First-principles data

[r²SCAN-D4//ωB97X-D3(BJ)] reaction IrO₂I(g) + e⁻ → IrOI⁻(g) + O(g) (remark: not checked against measurements; a ground state's spin is unsure): 0 K thermochemical limit for the reaction = 2.90 eV
[PBE0-D3(BJ)//ωB97X-D3(BJ)] gas-phase dissociative ionization e⁻ + HfCl2(OMe)2 → HfCl2(OMe)⁺ + OCH3 + 2 e⁻ (remark: not checked against measurements): 0 K thermochemical limit for the reaction = 12.17 eV